HSE predicts that the N vacancy ($\mathrm{V_{N}}$) in boron nitride (space group #216) (charge 0, spin 1/2, about D2d symmetry, nucleus: B with 3 N at 1.53 to 1.60 Å, with the most spin, mean of 4 alike) (remark: the sign means little, as η is near 1) has a quadrupole coupling eQVzz/h of ¹¹B of 0.80 MHz and a field-gradient asymmetry η of 0.96.